compound; symmetry; system; functional; strain-induced change in total energy [meV/atom]; shear stress component [GPa]
ZrRuSi; P-62m; +1.2% shear strain between [1-100] and [0001]; PET-OMAD-S (machine-learned potential); 0.832; 1.409